When WRh6Sn (space group P4/mmm) is calculated with r²SCAN, the real permittivity ε′ at 633 nm is 2.4 and the imaginary part of the relative permittivity at 633 nm is 44.
We ran r²SCAN on Y4ZnPSe2 (space group P2/m) and found that its real permittivity ε′ at 633 nm is 0.77 and its imaginary part of the relative permittivity at 633 nm is 6.8.
When BaIn2 (space group Imma) is calculated with r²SCAN, the real permittivity ε′ at 633 nm is 2.9 and the imaginary part of the relative permittivity at 633 nm is 31.
We ran r2SCAN+rVV10 on PaHICl (space group R3m) and found that its real permittivity ε′ at 633 nm is 3.0 and its imaginary part of the relative permittivity at 633 nm is 1.3.
We ran r²SCAN on Pt4CuZn (space group P4/mmm) and found that its real permittivity ε′ at 633 nm is -13 and its imaginary part of the relative permittivity at 633 nm is 20.
When Sr2RhCu3As4 (space group P-4m2) is calculated with r²SCAN, the real permittivity ε′ at 633 nm is -3.5 and the imaginary part of the relative permittivity at 633 nm is 8.7.
We ran r²SCAN on LaPd2Si (space group Cmcm) and found that its real permittivity ε′ at 633 nm is -3.9 and its imaginary part of the relative permittivity at 633 nm is 14.
We ran r²SCAN on Sc3CSb (space group Pm-3m) and found that its real permittivity ε′ at 633 nm is 1.8 and its imaginary part of the relative permittivity at 633 nm is 8.7.
When YScPd14 (space group P4/mmm) is calculated with r²SCAN, the real permittivity ε′ at 633 nm is -2.8 and the imaginary part of the relative permittivity at 633 nm is 19.
When YPd2Ga5 (space group Immm) is calculated with r²SCAN, the real permittivity ε′ at 633 nm is -2.6 and the imaginary part of the relative permittivity at 633 nm is 29.
We ran r²SCAN on Co2Ni5Ir (space group Immm) and found that its real permittivity ε′ at 633 nm is -16 and its imaginary part of the relative permittivity at 633 nm is 32.
When Sr3Nb4O12 (space group Im-3) is calculated with r²SCAN, the real permittivity ε′ at 633 nm is 0.66 and the imaginary part of the relative permittivity at 633 nm is 0.21.
When BaPdAu2 (space group R-3m) is calculated with r²SCAN, the real permittivity ε′ at 633 nm is -1.6 and the imaginary part of the relative permittivity at 633 nm is 11.
When CuInPoSe (space group I2_12_12_1) is calculated with r2SCAN+rVV10, the real permittivity ε′ at 633 nm is 7.2 and the imaginary part of the relative permittivity at 633 nm is 8.5.
When TiPtZn (space group P-3m1) is calculated with r²SCAN, the real permittivity ε′ at 633 nm is -0.12 and the imaginary part of the relative permittivity at 633 nm is 24.
When Ta10Ga6C (space group P-31m) is calculated with r²SCAN, the real permittivity ε′ at 633 nm is 11 and the imaginary part of the relative permittivity at 633 nm is 25.
When Sc2Rh4Pt2B (space group I4/mmm) is calculated with r²SCAN, the real permittivity ε′ at 633 nm is 13 and the imaginary part of the relative permittivity at 633 nm is 27.
We ran r²SCAN on ZrZn2Ga (space group P4/mmm) and found that its real permittivity ε′ at 633 nm is 7.9 and its imaginary part of the relative permittivity at 633 nm is 13.
When Ti4Mn3Cu (space group Pmmm) is calculated with r²SCAN, the real permittivity ε′ at 633 nm is -0.09 and the imaginary part of the relative permittivity at 633 nm is 14.
When Hf2MnSi2 (space group P4/mbm) is calculated with r²SCAN, the real permittivity ε′ at 633 nm is 3.4 and the imaginary part of the relative permittivity at 633 nm is 20.
We ran r²SCAN on LaPd2In (space group Pmma) and found that its real permittivity ε′ at 633 nm is -2.2 and its imaginary part of the relative permittivity at 633 nm is 18.
We ran r²SCAN on MoFe4Ir (space group F-43m) and found that its real permittivity ε′ at 633 nm is 1.3 and its imaginary part of the relative permittivity at 633 nm is 41.
When YPd2Al9 (space group I4_1/amd) is calculated with r²SCAN, the real permittivity ε′ at 633 nm is -14 and the imaginary part of the relative permittivity at 633 nm is 28.
We ran r2SCAN+rVV10 on La5P4S (space group I4/mmm) and found that its real permittivity ε′ at 633 nm is 7.9 and its imaginary part of the relative permittivity at 633 nm is 7.1.
We ran r²SCAN on La3FeSn (space group Pm-3m) and found that its real permittivity ε′ at 633 nm is 6.7 and its imaginary part of the relative permittivity at 633 nm is 20.
We ran r²SCAN on SrIrSi3 (space group I4mm) and found that its real permittivity ε′ at 633 nm is -11 and its imaginary part of the relative permittivity at 633 nm is 16.
When SrNiGaGe2 (space group I-4m2) is calculated with r²SCAN, the real permittivity ε′ at 633 nm is -1.4 and the imaginary part of the relative permittivity at 633 nm is 22.
When CaZn3 (space group R-3m) is calculated with r²SCAN, the real permittivity ε′ at 633 nm is -18 and the imaginary part of the relative permittivity at 633 nm is 13.
When TiPd4Au4 (space group I4/mmm) is calculated with r²SCAN, the real permittivity ε′ at 633 nm is -14 and the imaginary part of the relative permittivity at 633 nm is 31.
We ran r²SCAN on MnFe2Sn3 (space group Cmmm) and found that its real permittivity ε′ at 633 nm is -1.5 and its imaginary part of the relative permittivity at 633 nm is 19.
We ran r²SCAN on HfTa3Ni2 (space group Fmm2) and found that its real permittivity ε′ at 633 nm is -5.1 and its imaginary part of the relative permittivity at 633 nm is 26.
We ran r²SCAN on Zr3Ag (space group Imm2) and found that its real permittivity ε′ at 633 nm is -4.9 and its imaginary part of the relative permittivity at 633 nm is 25.